{"formula": "KBaAgVSe4", "sg": "I-4", "xc": "DFT-PBEsol", "density of states within about 0.2 eV of the Fermi energy [states/eV per atom]": 0.440, "spin polarisation in the vicinity of the Fermi level [%]": 99.95, "maximum site-projected spin moment [μ_B]": 0.971}
{"formula": "ZnWO4", "sg": "P2/c", "xc": "DFT-PBEsol", "lowest zone-center optical phonon frequency (negative if imaginary) [cm-1]": 87.32, "mean clamped-ion dielectric constant": 5.429, "polarization-averaged long-wavelength refractive index": 2.330, "experimental value": "refractive index = 2.19 (single crystal, at 633 nm)"}
{"formula": "CeSnO4", "sg": "P4/mmm", "case": "-3% biaxial strain in the (001) plane", "xc": "DFT-r2SCAN", "calculated E_gap [eV]": 1.49}
{"formula": "Cu2GeTe3", "sg": "Imm2", "xc": "DFT-HSE06", "cell volume per atom [Å³/atom]": 27.1}